First-principles data

DFT (r2SCAN) run on ErCo₃B₂ [P6/mmm] finished: hyperbolic bandwidth = 0.00 eV, average imaginary part of the interband relative permittivity (800–2500 nm) = 34